Relaxed structures from a DFT study of Os on Ta's site at the 1/2⟨111⟩ edge dislocation in Ta (Im-3m)

They can include metastable forms and reference structures, such as a clean host or a free molecule. Learned potentials proposed many of the starting structures, and made any amorphous part.

The defect in the dipole's cell (OsTa413), relaxed in PBEsol with the first 232 atoms held:
414
Lattice="32.7401 0 0 0.522 27.8847 -2.6796 0 0 8.0389" pbc="T T T"
Ta 17.391 17.65 -1.373
Ta 11.855 17.828 -1.352
Ta 14.636 17.769 -1.359
Ta 14.77 22.425 -1.352
Ta 9.01 22.459 -1.354
Ta 11.891 22.471 -1.352
Ta 6.016 26.922 -1.368
Ta 8.977 27.024 -1.365
Ta 6.289 17.736 -1.341
Ta 9.064 17.816 -1.35
Ta 11.919 27.045 -1.347
Ta 14.866 26.98 -1.337
Ta 6.184 5.792 -0.051
Ta 9.29 5.956 -0.074
Ta 5.526 10.532 -0.064
Ta 8.22 10.731 -0.057
Ta 18.372 1.148 -0.014
Ta 6.456 1.334 -0.024
Ta 15.372 1.312 -0.002
Ta 9.433 1.44 -0.022
Ta 12.394 1.43 0
Ta 24.4 5.441 -0.013
Ta 30.16 5.448 -0.01
Ta 0.31 5.53 -0.017
Ta 21.514 5.519 -0.007
Ta 3.221 5.647 -0.031
Ta 18.609 5.633 0.006
Ta 15.654 5.775 0.022
Ta 24.496 10.09 -0.008
Ta 27.282 10.057 -0.012
Ta 30.071 10.093 -0.016
Ta 21.73 10.191 0.004
Ta 32.836 10.195 -0.029
Ta 2.827 10.346 -0.049
Ta 18.999 10.337 0.022
Ta 16.301 10.52 0.037
Ta 13.612 10.721 0.035
Ta 10.917 10.816 -0.008
Ta 5.425 15.317 -0.012
Ta 16.416 15.313 -0.011
Ta 8.166 15.443 -0.017
Ta 13.68 15.44 -0.005
Ta 10.923 15.487 -0.01
Ta 8.097 20.133 -0.005
Ta 13.757 20.134 -0.019
Ta 16.574 20.053 -0.031
Ta 10.927 20.164 -0.012
Ta 16.786 24.638 0.001
Ta 8.014 24.724 -0.022
Ta 13.852 24.733 -0.004
Ta 10.933 24.766 -0.014
Ta 12.561 5.95 0.053
Ta 7.46 8.271 1.176
Ta 10.058 8.4 1.231
Ta 20.44 3.291 1.316
Ta 2.375 3.358 1.334
Ta 17.459 3.445 1.331
Ta 5.379 3.523 1.317
Ta 14.437 3.62 1.349
Ta 8.407 3.675 1.308
Ta 11.422 3.705 1.332
Ta 26.337 7.727 1.329
Ta 29.168 7.74 1.324
Ta 23.509 7.775 1.338
Ta 31.992 7.807 1.313
Ta 2.052 7.918 1.29
Ta 4.8 8.064 1.252
Ta 20.884 12.626 1.33
Ta 1.853 12.686 1.319
Ta 18.179 12.797 1.345
Ta 4.556 12.866 1.307
Ta 7.261 13.045 1.297
Ta 10 13.134 1.318
Ta 15.557 17.735 1.316
Ta 7.211 17.77 1.335
Ta 9.994 17.827 1.328
Ta 12.784 17.816 1.326
Ta 7.087 22.419 1.327
Ta 15.732 22.398 1.326
Ta 9.971 22.469 1.326
Ta 12.85 22.462 1.329
Ta 15.854 26.941 1.343
Ta 7.006 26.964 1.311
Ta 9.959 27.041 1.319
Ta 12.899 27.032 1.338
Ta 20.7 7.869 1.353
Ta 17.931 8 1.388
Ta 15.235 8.176 1.435
Ta 15.479 12.982 1.357
Ta 12.756 13.113 1.352
Ta 12.629 8.385 1.503
Ta 4.202 5.692 2.644
Ta 7.202 5.856 2.614
Ta 10.363 5.958 2.646
Ta 1.011 10.242 2.645
Ta 3.728 10.404 2.624
Ta 6.424 10.602 2.617
Ta 9.121 10.777 2.63
Ta 4.454 1.229 2.664
Ta 16.371 1.258 2.674
Ta 7.45 1.376 2.654
Ta 13.385 1.398 2.68
Ta 10.42 1.453 2.664
Ta 25.359 5.426 2.667
Ta 22.477 5.488 2.669
Ta 31.122 5.47 2.668
Ta 1.277 5.566 2.659
Ta 19.581 5.592 2.681
Ta 16.645 5.724 2.694
Ta 13.601 5.907 2.734
Ta 25.423 10.071 2.669
Ta 28.213 10.061 2.667
Ta 30.996 10.12 2.661
Ta 22.649 10.151 2.679
Ta 19.905 10.285 2.695
Ta 17.199 10.456 2.713
Ta 14.51 10.66 2.716
Ta 11.815 10.803 2.696
Ta 17.322 15.259 2.665
Ta 6.336 15.366 2.664
Ta 14.595 15.405 2.675
Ta 9.084 15.467 2.664
Ta 11.843 15.481 2.672
Ta 9.04 20.15 2.671
Ta 14.699 20.112 2.657
Ta 11.871 20.161 2.666
Ta 8.988 24.746 2.66
Ta 14.828 24.707 2.678
Ta 11.906 24.763 2.67
Ta 8.321 8.349 3.827
Ta 5.696 8.124 3.917
Ta 3.371 3.411 4.008
Ta 18.457 3.39 4.005
Ta 6.389 3.582 3.99
Ta 15.448 3.561 4.022
Ta 9.412 3.696 3.997
Ta 12.428 3.689 4.02
Ta 27.281 7.724 4.008
Ta 0.189 7.84 3.988
Ta 21.633 7.833 4.026
Ta 24.45 7.754 4.015
Ta 30.111 7.757 4.001
Ta 2.975 7.963 3.957
Ta 10.906 8.393 4.021
Ta 2.755 12.745 3.994
Ta 19.079 12.739 4.021
Ta 5.456 12.93 3.983
Ta 16.379 12.921 4.033
Ta 8.17 13.087 3.979
Ta 10.92 13.139 4.009
Ta 13.668 13.081 4.038
Ta 16.476 17.695 3.991
Ta 8.136 17.797 4.011
Ta 10.925 17.831 4.008
Ta 13.711 17.797 4.004
Ta 8.049 22.442 4.005
Ta 13.809 22.446 4.009
Ta 10.931 22.473 4.006
Ta 16.845 26.896 4.022
Ta 7.993 26.998 3.992
Ta 10.939 27.048 4.005
Ta 13.882 27.01 4.021
Ta 18.849 7.953 4.055
Ta 16.126 8.109 4.093
Ta 13.497 8.335 4.184
Ta 17.372 1.202 5.349
Ta 5.456 1.284 5.339
Ta 8.444 1.413 5.335
Ta 29.198 5.43 5.35
Ta 23.439 5.462 5.347
Ta 32.085 5.498 5.346
Ta 2.246 5.605 5.333
Ta 5.189 5.74 5.317
Ta 8.249 5.922 5.276
Ta 26.352 10.06 5.348
Ta 29.143 10.073 5.346
Ta 31.918 10.155 5.336
Ta 1.921 10.292 5.318
Ta 4.627 10.466 5.299
Ta 7.32 10.672 5.3
Ta 10.018 10.806 5.327
Ta 18.225 15.203 5.339
Ta 7.25 15.409 5.342
Ta 10.004 15.482 5.346
Ta 12.814 20.15 5.343
Ta 15.638 20.085 5.333
Ta 9.983 20.16 5.349
Ta 7.038 24.697 5.336
Ta 9.961 24.76 5.342
Ta 11.407 1.449 5.353
Ta 14.378 1.357 5.36
Ta 20.549 5.554 5.356
Ta 17.63 5.677 5.368
Ta 14.644 5.837 5.394
Ta 11.507 5.959 5.377
Ta 23.571 10.117 5.355
Ta 20.815 10.236 5.369
Ta 18.097 10.394 5.388
Ta 15.404 10.589 5.397
Ta 12.712 10.77 5.39
Ta 4.518 15.263 5.351
Ta 15.508 15.362 5.352
Ta 12.762 15.465 5.354
Ta 7.156 20.11 5.358
Ta 15.805 24.675 5.359
Ta 12.879 24.753 5.352
Ta 9.189 8.391 6.52
Ta 3.892 8.011 6.624
Ta 6.586 8.191 6.572
Ta 1.382 3.31 6.697
Ta 19.451 3.338 6.679
Ta 4.373 3.466 6.682
Ta 16.456 3.501 6.696
Ta 7.401 3.637 6.664
Ta 10.419 3.708 6.684
Ta 13.432 3.663 6.708
Ta 25.393 7.737 6.691
Ta 28.225 7.728 6.686
Ta 22.569 7.802 6.701
Ta 31.052 7.78 6.677
Ta 1.123 7.877 6.66
Ta 19.771 7.909 6.722
Ta 19.98 12.682 6.695
Ta 3.656 12.804 6.67
Ta 17.279 12.858 6.708
Ta 6.357 12.991 6.659
Ta 14.575 13.037 6.719
Ta 9.083 13.117 6.666
Ta 11.839 13.132 6.7
Ta 17.023 8.051 6.76
Ta 14.357 8.252 6.83
Ta 11.758 8.401 6.805
Ta 25.493 17.119 -1.396
Ta 22.801 17.287 -1.404
Ta 20.106 17.486 -1.396
Ta 23.61 22.03 -1.403
Ta 20.593 22.205 -1.374
Ta 17.663 22.332 -1.361
Ta 26.808 26.44 -1.355
Ta 23.835 26.527 -1.37
Ta 20.841 26.679 -1.357
Ta 3.019 26.766 -1.353
Ta 28.182 17.138 -1.329
Ta 30.879 17.218 -1.302
Ta 0.836 17.422 -1.297
Ta 3.546 17.598 -1.319
Ta 26.744 21.984 -1.348
Ta 29.94 21.964 -1.294
Ta 33.006 22.143 -1.313
Ta 3.215 22.282 -1.334
Ta 6.121 22.392 -1.349
Ta 29.764 26.466 -1.334
Ta 32.751 26.6 -1.337
Ta 17.844 26.843 -1.342
Ta 24.692 19.526 -0.195
Ta 22.072 19.767 -0.11
Ta 19.357 19.931 -0.062
Ta 27.271 0.838 -0.01
Ta 24.328 0.878 -0.026
Ta 30.218 0.895 0.005
Ta 0.449 1.012 0.003
Ta 21.367 0.985 -0.028
Ta 3.45 1.173 -0.011
Ta 27.278 5.415 -0.011
Ta 24.544 14.807 -0.04
Ta 27.287 14.774 -0.013
Ta 30.027 14.819 0.016
Ta 21.828 14.959 -0.04
Ta 32.745 14.958 0.018
Ta 2.709 15.146 0.002
Ta 19.126 15.144 -0.025
Ta 27.288 19.6 0.008
Ta 2.489 19.926 0.042
Ta 5.277 20.051 0.01
Ta 28.78 24.142 0.031
Ta 25.762 24.217 -0.032
Ta 22.769 24.315 -0.034
Ta 31.809 24.287 0.02
Ta 2.09 24.47 -0.005
Ta 19.763 24.49 -0.013
Ta 5.072 24.623 -0.023
Ta 32.507 19.761 0.096
Ta 29.886 19.543 0.159
Ta 24.706 21.953 1.247
Ta 26.304 3.123 1.327
Ta 29.222 3.142 1.336
Ta 23.383 3.178 1.318
Ta 32.153 3.225 1.341
Ta 26.367 12.415 1.324
Ta 29.119 12.432 1.331
Ta 23.615 12.481 1.32
Ta 31.866 12.525 1.332
Ta 26.393 17.12 1.296
Ta 23.698 17.215 1.281
Ta 21.004 17.424 1.278
Ta 18.299 17.599 1.3
Os 27.834 22.055 1.341
Ta 21.584 22.154 1.295
Ta 4.188 22.324 1.339
Ta 18.633 22.294 1.313
Ta 27.792 26.428 1.332
Ta 24.832 26.477 1.319
Ta 30.758 26.504 1.339
Ta 21.846 26.619 1.319
Ta 1.014 26.656 1.335
Ta 4.018 26.82 1.321
Ta 18.844 26.788 1.333
Ta 29.078 17.152 1.369
Ta 31.776 17.278 1.376
Ta 1.738 17.482 1.377
Ta 4.456 17.649 1.351
Ta 30.921 22.006 1.407
Ta 1.25 22.192 1.358
Ta 25.571 19.49 2.518
Ta 22.966 19.698 2.539
Ta 25.459 14.786 2.645
Ta 22.731 14.898 2.635
Ta 20.027 15.086 2.649
Ta 20.274 19.884 2.603
Ta 17.507 20.017 2.64
Ta 26.822 24.125 2.633
Ta 23.788 24.246 2.636
Ta 25.313 0.85 2.659
Ta 28.253 0.844 2.673
Ta 22.354 0.944 2.651
Ta 31.205 0.921 2.685
Ta 1.449 1.063 2.678
Ta 19.371 1.092 2.66
Ta 28.238 5.418 2.669
Ta 28.204 14.781 2.677
Ta 30.938 14.85 2.698
Ta 0.907 15.02 2.693
Ta 3.613 15.204 2.677
Ta 28.156 19.608 2.72
Ta 3.415 19.97 2.709
Ta 6.215 20.084 2.683
Ta 29.835 24.241 2.698
Ta 20.763 24.43 2.658
Ta 32.831 24.361 2.687
Ta 3.087 24.528 2.667
Ta 17.775 24.593 2.679
Ta 6.055 24.662 2.655
Ta 30.77 19.582 2.838
Ta 0.674 19.821 2.753
Ta 24.358 3.149 4
Ta 27.276 3.118 4.009
Ta 21.424 3.246 3.995
Ta 30.195 3.161 4.017
Ta 0.395 3.264 4.02
Ta 24.531 12.448 3.999
Ta 27.284 12.412 4.006
Ta 30.036 12.453 4.012
Ta 21.792 12.572 4.005
Ta 32.777 12.574 4.008
Ta 27.29 17.129 3.999
Ta 24.597 17.159 3.961
Ta 21.903 17.359 3.955
Ta 2.64 17.542 4.05
Ta 19.205 17.546 3.971
Ta 5.37 17.696 4.024
Ta 25.679 21.932 3.96
Ta 28.92 21.99 4.024
Ta 22.576 22.097 3.964
Ta 31.996 22.083 4.049
Ta 2.236 22.24 4.027
Ta 19.61 22.25 3.988
Ta 5.156 22.36 4.014
Ta 16.698 22.367 4.003
Ta 25.82 26.445 3.993
Ta 28.774 26.45 4.017
Ta 22.845 26.565 3.993
Ta 31.756 26.56 4.027
Ta 2.019 26.714 4.011
Ta 19.842 26.732 4.007
Ta 5.018 26.873 3.996
Ta 29.978 17.165 4.058
Ta 32.675 17.353 4.064
Ta 23.834 19.62 5.179
Ta 26.29 0.838 5.347
Ta 23.345 0.9 5.332
Ta 20.371 1.036 5.335
Ta 26.319 5.416 5.347
Ta 23.636 14.845 5.314
Ta 26.373 14.775 5.335
Ta 20.928 15.024 5.324
Ta 26.437 19.521 5.261
Ta 21.177 19.83 5.268
Ta 18.435 19.977 5.309
Ta 24.786 24.218 5.323
Ta 21.77 24.376 5.332
Ta 4.081 24.576 5.341
Ta 29.232 0.861 5.36
Ta 32.198 0.968 5.365
Ta 2.452 1.12 5.353
Ta 29.116 14.795 5.367
Ta 31.843 14.898 5.38
Ta 1.807 15.086 5.366
Ta 1.573 19.878 5.417
Ta 4.342 20.013 5.378
Ta 27.8 24.185 5.35
Ta 30.811 24.251 5.377
Ta 1.087 24.419 5.36
Ta 18.768 24.543 5.352
Ta 29.002 19.544 5.487
Ta 31.62 19.692 5.488
Ta 25.331 3.134 6.682
Ta 28.249 3.127 6.692
Ta 22.405 3.209 6.675
Ta 31.172 3.193 6.698
Ta 25.448 12.427 6.68
Ta 28.203 12.418 6.688
Ta 22.702 12.522 6.682
Ta 30.952 12.484 6.693
Ta 0.945 12.629 6.684

The defect in the dipole's cell (OsTa413), relaxed in PBEsol with the first 231 atoms held:
414
Lattice="32.7401 0 0 0.522 27.8847 -2.6796 0 0 8.0389" pbc="T T T"
Ta 11.855 17.828 -1.352
Ta 14.636 17.769 -1.359
Ta 6.124 22.392 -1.351
Ta 14.77 22.425 -1.352
Ta 9.01 22.459 -1.354
Ta 11.891 22.471 -1.352
Ta 20.839 26.683 -1.354
Ta 3.021 26.77 -1.357
Ta 6.016 26.922 -1.368
Ta 8.977 27.024 -1.365
Ta 6.289 17.736 -1.341
Ta 9.064 17.816 -1.35
Ta 17.841 26.846 -1.341
Ta 11.919 27.045 -1.347
Ta 14.866 26.98 -1.337
Ta 6.184 5.792 -0.051
Ta 9.29 5.956 -0.074
Ta 5.526 10.532 -0.064
Ta 8.22 10.731 -0.057
Ta 27.271 0.84 -0.009
Ta 24.329 0.877 -0.025
Ta 30.217 0.892 0.003
Ta 0.45 1.016 0.001
Ta 21.366 0.99 -0.026
Ta 18.372 1.148 -0.014
Ta 3.452 1.175 -0.011
Ta 6.456 1.334 -0.024
Ta 15.372 1.312 -0.002
Ta 9.433 1.44 -0.022
Ta 12.394 1.43 0
Ta 24.4 5.441 -0.013
Ta 27.278 5.415 -0.011
Ta 30.16 5.448 -0.01
Ta 0.31 5.53 -0.017
Ta 21.514 5.519 -0.007
Ta 3.221 5.647 -0.031
Ta 18.609 5.633 0.006
Ta 15.654 5.775 0.022
Ta 16.301 10.52 0.037
Ta 13.612 10.721 0.035
Ta 10.917 10.816 -0.008
Ta 8.166 15.443 -0.017
Ta 13.68 15.44 -0.005
Ta 10.923 15.487 -0.01
Ta 8.097 20.133 -0.005
Ta 13.757 20.134 -0.019
Ta 10.927 20.164 -0.012
Ta 5.075 24.625 -0.025
Ta 16.786 24.638 0.001
Ta 8.014 24.724 -0.022
Ta 13.852 24.733 -0.004
Ta 10.933 24.766 -0.014
Ta 12.561 5.95 0.053
Ta 7.46 8.271 1.176
Ta 10.058 8.4 1.231
Ta 26.304 3.124 1.326
Ta 29.222 3.143 1.336
Ta 23.382 3.18 1.318
Ta 32.152 3.226 1.341
Ta 20.44 3.291 1.316
Ta 2.375 3.358 1.334
Ta 17.459 3.445 1.331
Ta 5.379 3.523 1.317
Ta 14.437 3.62 1.349
Ta 8.407 3.675 1.308
Ta 11.422 3.705 1.332
Ta 2.052 7.918 1.29
Ta 4.8 8.064 1.252
Ta 7.261 13.045 1.297
Ta 10 13.134 1.318
Ta 15.557 17.735 1.316
Ta 7.211 17.77 1.335
Ta 9.994 17.827 1.328
Ta 12.784 17.816 1.326
Ta 7.087 22.419 1.327
Ta 15.732 22.398 1.326
Ta 9.971 22.469 1.326
Ta 12.85 22.462 1.329
Ta 1.018 26.662 1.331
Ta 4.022 26.824 1.318
Ta 18.84 26.792 1.334
Ta 15.854 26.941 1.343
Ta 7.006 26.964 1.311
Ta 9.959 27.041 1.319
Ta 12.899 27.032 1.338
Ta 17.931 8 1.388
Ta 15.235 8.176 1.435
Ta 15.479 12.982 1.357
Ta 12.756 13.113 1.352
Ta 12.629 8.385 1.503
Ta 4.202 5.692 2.644
Ta 7.202 5.856 2.614
Ta 10.363 5.958 2.646
Ta 6.424 10.602 2.617
Ta 9.121 10.777 2.63
Ta 28.251 0.848 2.677
Ta 22.357 0.944 2.652
Ta 25.311 0.855 2.658
Ta 31.204 0.927 2.684
Ta 1.449 1.067 2.677
Ta 19.371 1.094 2.661
Ta 4.454 1.229 2.664
Ta 16.371 1.258 2.674
Ta 7.45 1.376 2.654
Ta 13.385 1.398 2.68
Ta 10.42 1.453 2.664
Ta 25.359 5.426 2.667
Ta 28.238 5.42 2.67
Ta 22.477 5.488 2.669
Ta 31.122 5.47 2.668
Ta 1.277 5.566 2.659
Ta 19.581 5.592 2.681
Ta 16.645 5.724 2.694
Ta 13.601 5.907 2.734
Ta 17.199 10.456 2.713
Ta 14.51 10.66 2.716
Ta 11.815 10.803 2.696
Ta 6.336 15.366 2.664
Ta 14.595 15.405 2.675
Ta 9.084 15.467 2.664
Ta 11.843 15.481 2.672
Ta 6.216 20.083 2.682
Ta 9.04 20.15 2.671
Ta 14.699 20.112 2.657
Ta 11.871 20.161 2.666
Ta 17.771 24.595 2.679
Ta 6.058 24.664 2.655
Ta 8.988 24.746 2.66
Ta 14.828 24.707 2.678
Ta 11.906 24.763 2.67
Ta 8.321 8.349 3.827
Ta 5.696 8.124 3.917
Ta 27.276 3.122 4.009
Ta 21.424 3.248 3.995
Ta 24.357 3.154 4
Ta 30.196 3.165 4.017
Ta 0.395 3.265 4.02
Ta 3.371 3.411 4.008
Ta 18.457 3.39 4.005
Ta 6.389 3.582 3.99
Ta 15.448 3.561 4.022
Ta 9.412 3.696 3.997
Ta 12.428 3.689 4.02
Ta 2.975 7.963 3.957
Ta 10.906 8.393 4.021
Ta 5.456 12.93 3.983
Ta 16.379 12.921 4.033
Ta 8.17 13.087 3.979
Ta 10.92 13.139 4.009
Ta 13.668 13.081 4.038
Ta 8.136 17.797 4.011
Ta 10.925 17.831 4.008
Ta 13.711 17.797 4.004
Ta 5.159 22.36 4.012
Ta 8.049 22.442 4.005
Ta 13.809 22.446 4.009
Ta 16.695 22.367 4.003
Ta 10.931 22.473 4.006
Ta 2.019 26.716 4.007
Ta 19.839 26.737 4.01
Ta 5.021 26.875 3.994
Ta 16.845 26.896 4.022
Ta 7.993 26.998 3.992
Ta 10.939 27.048 4.005
Ta 13.882 27.01 4.021
Ta 18.849 7.953 4.055
Ta 16.126 8.109 4.093
Ta 13.497 8.335 4.184
Ta 26.291 0.843 5.343
Ta 23.344 0.906 5.332
Ta 20.37 1.039 5.337
Ta 17.372 1.202 5.349
Ta 5.456 1.284 5.339
Ta 8.444 1.413 5.335
Ta 26.318 5.417 5.347
Ta 29.198 5.43 5.35
Ta 23.439 5.462 5.347
Ta 32.085 5.498 5.346
Ta 2.246 5.605 5.333
Ta 5.189 5.74 5.317
Ta 8.249 5.922 5.276
Ta 4.627 10.466 5.299
Ta 7.32 10.672 5.3
Ta 10.018 10.806 5.327
Ta 7.25 15.409 5.342
Ta 10.004 15.482 5.346
Ta 12.814 20.15 5.343
Ta 15.638 20.085 5.333
Ta 9.983 20.16 5.349
Ta 4.088 24.581 5.337
Ta 7.038 24.697 5.336
Ta 9.961 24.76 5.342
Ta 29.233 0.866 5.36
Ta 32.195 0.968 5.363
Ta 2.45 1.121 5.352
Ta 11.407 1.449 5.353
Ta 14.378 1.357 5.36
Ta 20.549 5.554 5.356
Ta 17.63 5.677 5.368
Ta 14.644 5.837 5.394
Ta 11.507 5.959 5.377
Ta 18.097 10.394 5.388
Ta 15.404 10.589 5.397
Ta 12.712 10.77 5.39
Ta 15.508 15.362 5.352
Ta 12.762 15.465 5.354
Ta 7.156 20.11 5.358
Ta 15.805 24.675 5.359
Ta 12.879 24.753 5.352
Ta 9.189 8.391 6.52
Ta 3.892 8.011 6.624
Ta 6.586 8.191 6.572
Ta 25.331 3.135 6.682
Ta 28.249 3.129 6.692
Ta 22.405 3.211 6.675
Ta 31.172 3.193 6.699
Ta 1.382 3.31 6.697
Ta 19.451 3.338 6.679
Ta 4.373 3.466 6.682
Ta 16.456 3.501 6.696
Ta 7.401 3.637 6.664
Ta 10.419 3.708 6.684
Ta 13.432 3.663 6.708
Ta 19.771 7.909 6.722
Ta 6.357 12.991 6.659
Ta 14.575 13.037 6.719
Ta 9.083 13.117 6.666
Ta 11.839 13.132 6.7
Ta 17.023 8.051 6.76
Ta 14.357 8.252 6.83
Ta 11.758 8.401 6.805
Ta 25.485 17.115 -1.365
Ta 28.168 17.082 -1.376
Ta 22.808 17.295 -1.4
Ta 20.112 17.491 -1.388
Ta 17.391 17.649 -1.372
Ta 26.706 21.899 -1.381
Ta 23.57 22.044 -1.395
Ta 20.581 22.206 -1.372
Ta 17.661 22.331 -1.36
Ta 26.805 26.431 -1.357
Ta 23.836 26.525 -1.364
Ta 30.878 17.221 -1.327
Ta 0.834 17.426 -1.31
Ta 3.543 17.598 -1.324
Ta 29.975 21.968 -1.286
Ta 33.022 22.15 -1.324
Ta 3.222 22.285 -1.339
Ta 29.765 26.474 -1.338
Ta 32.754 26.607 -1.343
Ta 24.714 19.545 -0.17
Ta 22.085 19.772 -0.088
Ta 19.361 19.931 -0.057
Ta 24.496 10.094 -0.01
Ta 27.282 10.068 -0.012
Ta 30.07 10.096 -0.014
Ta 21.733 10.193 0.005
Ta 32.834 10.198 -0.029
Ta 2.825 10.346 -0.049
Ta 19 10.338 0.022
Ta 24.545 14.812 -0.031
Ta 27.286 14.761 -0.013
Ta 30.029 14.809 0.006
Ta 21.832 14.967 -0.032
Ta 32.743 14.965 0.007
Ta 2.708 15.147 0
Ta 19.129 15.146 -0.024
Ta 5.425 15.316 -0.013
Ta 16.417 15.312 -0.01
Ta 27.296 19.47 -0.017
Ta 2.488 19.926 0.035
Ta 5.277 20.05 0.007
Ta 16.575 20.052 -0.03
Ta 25.786 24.188 -0.026
Ta 28.797 24.182 0.002
Ta 22.765 24.321 -0.026
Ta 31.822 24.307 0.004
Ta 2.099 24.48 -0.013
Ta 19.755 24.495 -0.009
Ta 29.877 19.536 0.148
Ta 32.504 19.765 0.068
Ta 26.338 7.731 1.33
Ta 29.167 7.743 1.324
Ta 23.51 7.777 1.338
Ta 31.991 7.809 1.313
Ta 26.364 12.418 1.325
Ta 29.119 12.437 1.332
Ta 23.61 12.484 1.321
Ta 31.867 12.527 1.331
Ta 20.885 12.628 1.331
Ta 1.85 12.689 1.319
Ta 18.181 12.798 1.346
Ta 4.555 12.866 1.307
Ta 26.409 17.085 1.349
Ta 29.091 17.11 1.338
Ta 23.703 17.227 1.302
Ta 21.009 17.429 1.289
Ta 4.455 17.649 1.349
Ta 18.304 17.6 1.302
Ta 24.599 21.978 1.266
Ta 1.267 22.196 1.35
Ta 21.564 22.16 1.303
Ta 4.192 22.324 1.336
Ta 18.63 22.293 1.316
Ta 27.789 26.429 1.332
Ta 24.828 26.485 1.315
Ta 30.758 26.511 1.342
Ta 21.841 26.626 1.322
Ta 20.701 7.87 1.353
Ta 31.775 17.29 1.378
Ta 1.734 17.488 1.367
Ta 27.858 21.899 1.355
Ta 31.009 22.033 1.375
Ta 25.576 19.503 2.506
Ta 1.008 10.244 2.645
Ta 3.727 10.404 2.624
Ta 25.443 14.771 2.648
Ta 22.975 19.702 2.576
Ta 20.277 19.885 2.611
Ta 17.507 20.017 2.643
Ta 23.776 24.263 2.649
Ta 25.423 10.08 2.669
Ta 28.211 10.072 2.666
Ta 30.992 10.126 2.662
Ta 22.65 10.152 2.68
Ta 19.906 10.286 2.695
Ta 28.192 14.798 2.695
Ta 22.733 14.912 2.651
Ta 30.933 14.852 2.688
Ta 0.905 15.03 2.686
Ta 20.028 15.087 2.651
Ta 3.612 15.205 2.675
Ta 17.321 15.259 2.666
Ta 0.661 19.824 2.737
Ta 3.413 19.971 2.703
Ta 26.79 24.168 2.663
Ta 29.8 24.205 2.69
Ta 20.753 24.44 2.666
Ta 32.831 24.367 2.678
Ta 3.096 24.532 2.661
Ta 28.139 19.423 2.776
Ta 30.728 19.618 2.803
Ta 27.281 7.729 4.008
Ta 0.188 7.841 3.988
Ta 21.634 7.835 4.026
Ta 24.452 7.757 4.014
Ta 30.109 7.76 4.001
Ta 27.283 12.421 4.006
Ta 24.53 12.457 4.003
Ta 30.036 12.458 4.01
Ta 21.793 12.578 4.007
Ta 32.777 12.579 4.006
Ta 2.753 12.746 3.993
Ta 19.081 12.74 4.021
Os 27.287 17.06 4.005
Ta 24.637 17.165 3.982
Ta 29.942 17.16 4.031
Ta 21.908 17.363 3.962
Ta 2.638 17.544 4.04
Ta 19.208 17.547 3.977
Ta 5.369 17.695 4.023
Ta 16.477 17.695 3.992
Ta 25.661 21.919 3.951
Ta 22.557 22.107 3.978
Ta 32.026 22.096 4.041
Ta 2.248 22.242 4.025
Ta 19.601 22.251 3.992
Ta 28.775 26.444 4.019
Ta 25.818 26.451 3.996
Ta 22.842 26.572 3.998
Ta 31.753 26.555 4.02
Ta 32.674 17.358 4.055
Ta 28.914 21.915 4.064
Ta 26.453 19.423 5.23
Ta 23.864 19.627 5.217
Ta 26.353 10.071 5.348
Ta 29.141 10.082 5.346
Ta 31.916 10.156 5.335
Ta 1.92 10.293 5.318
Ta 26.382 14.799 5.318
Ta 23.642 14.854 5.326
Ta 20.93 15.03 5.328
Ta 18.227 15.203 5.341
Ta 21.188 19.831 5.28
Ta 18.438 19.975 5.314
Ta 24.785 24.214 5.326
Ta 21.758 24.382 5.34
Ta 23.574 10.123 5.353
Ta 20.818 10.238 5.368
Ta 29.13 14.769 5.366
Ta 31.842 14.909 5.363
Ta 1.808 15.087 5.363
Ta 4.518 15.262 5.351
Ta 31.615 19.693 5.444
Ta 1.572 19.88 5.406
Ta 4.344 20.013 5.373
Ta 27.792 24.165 5.353
Ta 30.809 24.25 5.369
Ta 1.098 24.424 5.351
Ta 18.76 24.547 5.356
Ta 29.013 19.498 5.506
Ta 25.395 7.74 6.691
Ta 28.224 7.732 6.685
Ta 22.571 7.803 6.701
Ta 31.051 7.781 6.677
Ta 1.122 7.878 6.66
Ta 25.447 12.438 6.681
Ta 28.202 12.418 6.687
Ta 22.701 12.525 6.683
Ta 30.957 12.484 6.692
Ta 0.946 12.631 6.683
Ta 19.982 12.684 6.695
Ta 3.654 12.805 6.67
Ta 17.28 12.858 6.708
